Calculated properties

Calculations on Ru(acac)2(CO)2 adsorbed on Ru(0001) precovered with 3.8 NH per nm² (1.59 nm² cell, acac: acetylacetonate) with rev-vdW-DF2 yield a longest Ru-C bond length within the adsorbate of 2.15 Å. With r²SCAN, we obtain for H_O (one H on an O site) in amorphous In-Ga-Zn oxide with In:Ga:Zn = 5:1:6 (total charge 0, H lying 2.45 Å from the closest O and forming bonds of 1.88, 2.01 and 2.15 Å to In) (remark: a learned potential made the glass) a Bader charge of H of -0.50 e.